DFT results

When In4Ga3AlN8 (#6) is calculated with GFN1-xTB (tight binding), the lowest zone-centre optic mode frequency (negative when imaginary) is 62.99 1/cm.
We ran PBE+D3(BJ) on LaBi2 (Cmmm) and found that its lowest zone-centre optic mode frequency (negative when imaginary) is 29.53 1/cm.
When HfMo5N6 (#187) is calculated with PET-MAD-S 1.6 (machine-learned potential), the lowest zone-centre optic mode frequency (negative when imaginary) is 65.72 1/cm.
We ran DFT (PBEsol) on lithium arsenide (Li3As) (#191) (remark: doubtful) and found that its lowest zone-centre optic mode frequency (negative when imaginary) is 67.25 1/cm.
We ran SevenNet-0 (machine-learned potential) on Au2NiSn3 (#167) and found that its lowest zone-centre optic mode frequency (negative when imaginary) is 26.42 1/cm.
We ran PBE+D3 on Ge2CO2 (#119) (under biaxial strain of +1% in the (001) plane, other dimensions fixed) and found that its lowest zone-centre optic mode frequency (negative when imaginary) is 167.7 1/cm.
When InWO3 (Pm-3m) (-0.75% uniaxial strain along [001]) is calculated with PET-OMat-S (machine-learned potential), the lowest zone-centre optic mode frequency (negative when imaginary) is 82.24 1/cm.
When Si3C (#160) (ε = -3% along [0001], all other strain components zero) is calculated with PET-OMAD-S (machine-learned potential), the lowest zone-centre optic mode frequency (negative when imaginary) is 132.4 1/cm.
When a sheet of Sb2SSeTe (+4.5% biaxial strain in its plane) is calculated with MACE-MPA-0 (machine-learned potential), the lowest zone-centre optic mode frequency (negative when imaginary) is -38.99 1/cm.
We ran DFT (PBE) on indium monosulfide (InS) (#58) (under biaxial strain of +3.6% in the (100) plane, other dimensions fixed) and found that its lowest zone-centre optic mode frequency (negative when imaginary) is 43.51 1/cm.
When hafnium oxide (HfO2) (#137) (under biaxial strain of +3% in the (001) plane, other dimensions fixed) is calculated with DFT (PBEsol), the lowest zone-centre optic mode frequency (negative when imaginary) is -80.12 1/cm and the mean clamped-ion dielectric constant is 5.151. Experiment gives unstrained HfO2 (phase not stated) an electronic permittivity of 4 (refractive index squared).
When sulfur (S) (#152) is calculated with SevenNet-l3i5 (machine-learned potential) (remark: doubtful: it relaxed to a cell whose proportions differ from the given one's by over 8%), the lowest zone-centre optic mode frequency (negative when imaginary) is 47.54 1/cm.
We ran PET-OMat-S (machine-learned potential) on Li2GaInO4 (#12) and found that its lowest zone-centre optic mode frequency (negative when imaginary) is 143.4 1/cm.
When SrBiSbO6 (P312) (at 15 GPa) is calculated with DFT (PBEsol), the lowest zone-centre optic mode frequency (negative when imaginary) is 59.29 1/cm, the mean clamped-ion dielectric constant is 4.112, the static refractive index n(0) averaged over directions is 2.028 and the birefringence Δn (ne − no) is -0.220.
When Sr4Bi2O (#139) is calculated with DFT (LDA), the lowest zone-centre optic mode frequency (negative when imaginary) is 45.67 1/cm.
We ran PET-OMat-S (machine-learned potential) on Pb5C4Ge (#44) and found that its lowest zone-centre optic mode frequency (negative when imaginary) is 43.19 1/cm.